Compound; Space group; Method; Result
C15H20BrNO3; P21; r2SCAN+rVV10; "2p-projected electron count per N site in the occupied bands 3.3; VBM-referenced center of mass of the occupied N 2p partial DOS -5.72 eV; 4p-projected electron count per Br site in the occupied bands 5.0; VBM-referenced center of mass of the occupied Br 4p partial DOS -2.23 eV"
LaCo2Cu; R3m; r²SCAN; density of electronic states at ε_F 0.67 per eV per atom
ScIr6Si4; P-6m2; r²SCAN; "rigidity modulus 108 GPa; modulus of elasticity 286 GPa; transverse contraction ratio 0.32; density ρ 13.8 g/cm³; modulus of hydrostatic compression 265 GPa; universal elastic anisotropy (A_U) 0.03"
SnGe3Te4; R3m; HSE; "calculated smallest direct gap 0.22 eV; calculated SOC-corrected band gap 0.18 eV; calculated lowest direct energy gap with spin–orbit effects 0.18 eV"
K2Tl2Se2S; C2/m; r2SCAN+rVV10; "effective mass of conduction electrons along a direction inclined 6° to the reciprocal lattice vector a* 0.11 m₀; b-axis electron effective mass 0.27 m₀; electron m* at 6° relative to the c axis 2.0 m₀"
C16H14N2O4S; P21; r2SCAN+rVV10; "mean C Bader volume 10.2 Å^3; mean H Bader volume 5.9 Å^3; mean O Bader volume 16.6 Å^3; mean N Bader volume 18.5 Å^3; mean S Bader volume 5.6 Å^3"
Li6Co2O7; P-1; r2SCAN+U; net magnetic moment μ 0.00 Bohr magnetons per atom
Mn2Pt2O7; Fd-3m; r2SCAN+U; "partial DOS of Mn 3d states at E_F per eV and Mn atom 0.20; partial DOS of Pt 5d states at E_F per eV and Pt atom 0.31; partial DOS of O 2p states at E_F per eV and O atom 0.24"